{"formula": "Cd2Mg6S5Te3", "sg": "P3m1", "xc": "r2SCAN", "conduction-band effective mass [m_0]": 0.29}
{"formula": "Mg3Sc2O6", "sg": "R3m, no. 160", "xc": "r2SCAN", "conduction-band effective mass [m_0]": 0.79}
{"formula": "chalcopyrite CuGaS2", "sg": "I-42d, no. 122", "case": "-2% uniaxial deformation along [110]", "xc": "r2SCAN", "conduction-band effective mass [m_0]": 0.17, "experiment": "unstrained CuGaS2 (I-42d): electron mass = 0.13 m_e (phase-shift-difference)"}
{"formula": "Sr6SnO8", "sg": "Fm-3m, no. 225", "xc": "PBEsol", "conduction-band effective mass [m_0]": 0.38}